Simulation summary

pyrite-type CdSe2 [Pa-3] | r2SCAN+rVV10 | field gradient Vzz (Cd): 1.20 ×10²¹ V/m² | field gradient's asymmetry (Cd): 0.00 | field gradient Vzz (Se): 50.6 ×10²¹ V/m² | field gradient's asymmetry (Se): 0.00
ordered Zr<sub>0.5</sub>Ti<sub>0.5</sub>Mo<sub>7</sub> [No. 65] | r²SCAN | mean Bader basin volume (Zr): 13.2 Å³ | mean Bader basin volume (Ti): 10.2 Å³ | mean Bader basin volume (Mo): 16.5 Å³